First-principles data

zinc-blende GaAs [F-43m], F on As's site, net spin 0 μB at charge +2 and 1 μB at charge +1 / r2SCAN + one-dimensional multiphonon theory with HSE06 coupling (remark: one charge is never the lowest (negative U); such values missed their lab check badly, and real capture can be far faster) / σp (direct multiphonon, 300 K, q = +1) 6.6e-16 cm²
zinc telluride [F-43m, #216], H interstitial at the perfect screw dislocation, b = 1/2⟨110⟩, u = ⟨110⟩, minimum-energy core found, linear defect density of one per 17.3 Å / r2SCAN / nearest-neighbour distance of H in the bulk, charge state +1 1.69 Å / Lowdin charge of H, bulk defect in charge state +1 -0.10 e